We ran r2SCAN on Ca₃Au₂ intermetallic [P4/mbm, tetragonal] and found that its imaginary part of the interband dielectric function at 0.5 eV is 62, its imaginary part of the interband dielectric function at 0.75 eV is 46, its imaginary part of the interband dielectric function at 1 eV is 35, its imaginary part of the interband dielectric function at 1.25 eV is 29, its imaginary part of the interband dielectric function at 1.5 eV is 19 and its imaginary part of the interband dielectric function at 2 eV is 9.1.

We ran r2SCAN on Sc₄AsSe₃ [I4/mmm, tetragonal] and found that its imaginary part of the interband dielectric function at 0.5 eV is 53, its imaginary part of the interband dielectric function at 0.75 eV is 11, its imaginary part of the interband dielectric function at 1 eV is 4.2, its imaginary part of the interband dielectric function at 1.25 eV is 2.7, its imaginary part of the interband dielectric function at 1.5 eV is 2.4 and its imaginary part of the interband dielectric function at 2 eV is 2.1.